{"compound": "MnBa2TeO6", "space_group": "Fm-3m, #225", "method": "HSE06 hybrid DFT", "calculated band gap [eV]": 2.32}
{"compound": "Al4Au2Y3", "space_group": "C2/m, #12", "method": "r2SCAN meta-GGA", "elastic constant (C11) [GPa]": 162, "elastic constant (C12) [GPa]": 61.4, "elastic constant (C13) [GPa]": 40.3, "elastic constant (C22) [GPa]": 186, "elastic constant (C23) [GPa]": 57.1, "elastic constant (C33) [GPa]": 157}
{"compound": "GaIn4Ag3La2", "space_group": "P-4m2, #115", "method": "r2SCAN meta-GGA", "field gradient Vzz (La) [×10²¹ V/m²]": 5.77, "field gradient's asymmetry (La)": 0.73, "quadrupole coupling size (La) [MHz]": 28.7, "highest NQR line (La) [MHz]": 5.81, "field gradient Vzz (Ga) [×10²¹ V/m²]": -4.44, "field gradient's asymmetry (Ga)": 0.00}
{"compound": "MnAu3", "space_group": "Pmmn", "method": "r2SCAN meta-GGA", "magnetisation [T]": 0.76, "spin polarisation at Fermi level [%]": -22}
{"compound": "CoLa2CaSr", "space_group": "P4/mmm, #123", "method": "r2SCAN meta-GGA", "formation energy [eV per atom]": 0.09}
{"compound": "Mn8VNb3", "space_group": "P1, #1", "method": "r2SCAN meta-GGA", "plasma frequency [eV]": 1.35, "rms Fermi velocity [×10⁵ m/s]": 1.10, "resistivity times mean free path [×10⁻¹⁶ Ω m²]": 32.8, "lowest plasma frequency [eV]": 1.10, "highest plasma frequency [eV]": 1.49, "resistivity times mean free path along best axis [×10⁻¹⁶ Ω m²]": 26.8}
{"compound": "CHLiO2", "space_group": "C2/c, #15", "method": "r2SCAN+rVV10", "remark": "elastically unstable", "elastic constant (C46) [GPa]": 2.3}
{"compound": "Tl2ZnI4", "space_group": "P21", "method": "r2SCAN+rVV10", "bulk over shear modulus": 2.76, "longitudinal sound speed [km/s]": 1.95, "transverse sound speed [km/s]": 0.96, "mean sound speed [km/s]": 1.08, "Debye temperature [K]": 95, "minimum lattice thermal conductivity [W/(m K)]": 0.19}
{"compound": "Fe5WTi2B2", "space_group": "P4/mbm, #127", "method": "r2SCAN meta-GGA", "states at Fermi level with spin-orbit coupling [per eV per atom]": 0.08, "cohesive energy with spin-orbit coupling [eV/atom]": 5.47}
{"compound": "CaNiSnO9P2", "space_group": "Pnma, #62", "method": "r2SCAN+U", "formation energy [eV per atom]": -2.44}
{"compound": "NiSc2Y", "space_group": "Pnma, #62", "method": "r2SCAN meta-GGA", "elastic constant (C11) [GPa]": 101, "elastic constant (C12) [GPa]": 43.6, "elastic constant (C13) [GPa]": 44.8, "elastic constant (C22) [GPa]": 89.5, "elastic constant (C23) [GPa]": 51.0, "elastic constant (C33) [GPa]": 102}
{"compound": "RbMgScF6", "space_group": "Imma", "method": "HSE06 hybrid DFT", "calculated band gap [eV]": 8.30}